Calculated properties

MgLaYAl (F4̄3m), barium replacing lanthanum (BaLa), on 1 of 8 sublattice sites by mBEEF (remark: doubtful: it includes the strain energy of another functional's geometry) → energy of substitution 1.10 eV
InGa₂As₃ (Pmm2), aluminum replacing gallium (AlGa) (site 2 of 3), on 1 of 8 sublattice sites by BLYP (remark: doubtful: it includes the strain energy of another functional's geometry) → energy of substitution -0.75 eV
CaPd₄Al₆ (P6̄m2), nickel replacing palladium (NiPd) (9-fold site), on 1 of 12 sublattice sites by SevenNet-l3i5 (machine-learned potential) → energy of substitution 0.22 eV
Hf2ZnC (P63/mmc), B substituting for C, 1 in 8 by r2SCAN meta-GGA → energy of substitution 1.41 eV
hexagonal CrSi₂, gold replacing silicon (AuSi), on 1 of 18 sublattice sites by DFT (PBEsol) (remark: doubtful) → energy of substitution 2.43 eV
Fe₄PtPd (F4̄3m), gold replacing iron (AuFe), on 1 of 16 sublattice sites by PET-OMat-S (machine-learned potential) → energy of substitution 0.94 eV
K₃Ir₂O₆ (R-3), rubidium at the potassium position, 1 of 12 replaced by DFT (PBEsol) → energy of substitution 0.14 eV
ordered ZnCl₁.₅Br₀.₅ (Pmm2), antimony replacing zinc (SbZn) (next to 2 Br and 2 Cl), on 1 of 8 sublattice sites by r2SCAN+D3(BJ)-ATM → energy of substitution 2.83 eV
In3AlN4 (P3m1), Pb substituting for In (site 1 of 6), 1 in 18 by r2SCAN meta-GGA → energy of substitution 2.17 eV
La₂O (P4/mmm), carbon replacing oxygen (CO), on 1 of 8 sublattice sites by SevenNet-l3i5 (machine-learned potential) → energy of substitution 5.58 eV
TaNb2W4Mo (Pmmm), Ti substituting for Nb, 1 in 8 by r2SCAN+SOC (remark: doubtful: it includes the strain energy of another functional's geometry) → energy of substitution 0.11 eV
Pb₃Sn₂S₄Se (C2), germanium replacing lead (GePb) (site 3 of 3), on 1 of 15 sublattice sites by HSE06 hybrid DFT (remark: doubtful: it includes the strain energy of another functional's geometry) → energy of substitution 0.76 eV
TiCu₂ (Fd3̄m), tantalum replacing titanium (TaTi), on 1 of 8 sublattice sites by DFT-LDA (remark: doubtful: it includes the strain energy of another functional's geometry) → energy of substitution 0.46 eV
YRh₂Zn₃ (P6/mmm), lithium replacing zinc (LiZn), on 1 of 18 sublattice sites by r2SCAN+SOC (remark: doubtful: it includes the strain energy of another functional's geometry) → energy of substitution 0.60 eV
YRu₂CP (C2/c), strontium replacing yttrium (SrY), on 1 of 6 sublattice sites by SevenNet-0 (machine-learned potential) → energy of substitution 1.36 eV
Ti3SnO8 (P2), F substituting for O (site 2 of 4), 1 in 32 by r2SCAN meta-GGA → energy of substitution -0.23 eV
Sc₃FeSi₃ (C2/m), hafnium replacing scandium (HfSc) (10-fold site), on 1 of 18 sublattice sites by MACE-MPA-0 (machine-learned potential) → energy of substitution -0.03 eV
cubic SrTiO₃, silicon replacing oxygen (SiO), on 1 of 24 sublattice sites by BEEF-vdW (remark: doubtful: it includes the strain energy of another functional's geometry) → energy of substitution 10.78 eV
Ca2CrTaO6 (C2/m), Pb substituting for Cr, 1 in 4 by r2SCAN+rVV10 (remark: not the ground state) → energy of substitution 6.10 eV
thortveitite-type Sc₂Si₂O₇, niobium replacing silicon (NbSi), on 1 of 8 sublattice sites by HSE06 hybrid DFT → energy of substitution 2.56 eV
ordered Ga₀.₂Al₀.₈As₀.₂Sb₀.₈ (R3m), tellurium replacing antimony (TeSb) (site 3 of 4), on 1 of 28 sublattice sites by HSE06 hybrid DFT (remark: doubtful) → energy of substitution 0.03 eV
AgSnBi (F4̄3m), magnesium replacing silver (MgAg), on 1 of 8 sublattice sites by DFT (PBEsol) → energy of substitution -0.29 eV
TiW6 (R-3m), Ta substituting for Ti, 1 in 4 by DFT (PBEsol) (remark: doubtful) → energy of substitution 0.17 eV
purple plague (AuAl₂) (Fm3̄m), zinc replacing aluminum (ZnAl), on 1 of 16 sublattice sites by DFT (PBEsol) → energy of substitution 0.57 eV
NpH2 (Fm-3m), Zr substituting for Np, 1 in 8 by DFT-LDA (remark: not the ground state) → energy of substitution -2.28 eV
NbW₃Se₆Te₂ (P3m1), bismuth replacing tellurium (BiTe) (site 1 of 2), on 1 of 6 sublattice sites by rVV10 → energy of substitution 1.47 eV
hexagonal GaS, manganese replacing gallium (MnGa), on 1 of 16 sublattice sites by r2SCAN+rVV10 → energy of substitution 0.68 eV
YGa₂Sb (P4/mmm), bismuth replacing antimony (BiSb), on 1 of 8 sublattice sites by r2SCAN meta-GGA → energy of substitution 0.39 eV
D022 NbAl3 (I4/mmm), Cu substituting for Al (site 2 of 2), 1 in 27 by SCAN+rVV10 (remark: doubtful: it includes the strain energy of another functional's geometry) → energy of substitution 0.62 eV
Pd3As (P1), Si substituting for As, 1 in 8 by HSE06 hybrid DFT → energy of substitution -0.79 eV
InGa2P2As (P3m1), Si substituting for As (site 2 of 2), 1 in 6 by r2SCAN meta-GGA → energy of substitution 1.69 eV
Ti₄Ni₃ (R3̄), hafnium replacing titanium (HfTi) (site 1 of 3), on 1 of 16 sublattice sites by DFT (PBEsol) → energy of substitution 0.62 eV